DFT results

ordered In$_{0.25}$Ga$_{0.5}$Al$_{0.25}$Sb [R3m, No. 160], biaxially strained by +2% in the (11$\bar{2}$0) plane, cell otherwise fixed | PBE+D3 | calculated band gap 0.00 eV
ordered PbZr$_{0.5}$Ti$_{0.5}$O$_{3}$ [P4/mmm, No. 123] | HSE03 | calculated band gap 2.66 eV
MoNb$_{2}$ZrN$_{4}$ [Cm, No. 8], +2% (100) biaxial strain | r2SCAN meta-GGA | calculated band gap 0.00 eV
CdTbAs [P$\bar{6}$m2, No. 187], lattice fixed to that of TbInAs | DFT-LDA | calculated band gap 0.00 eV